Calculated properties

compound, space group, system, functional, result
TiZn6, R-3m, "neutral Ti-on-Zn antisite (next to 3 Ti and 8 Zn), 28-atom cell, Zn-rich", PBEsol, formation energy 1.61 eV
Ni₄Co₄Fe, #139, -, EAM (force field), shear modulus (Hill average) 68.14 GPa; Young's modulus (Hill average) 180.6 GPa; elastic constant C11 296.6 GPa; elastic constant C12 70.03 GPa; elastic constant C13 149.2 GPa; elastic constant C33 216.4 GPa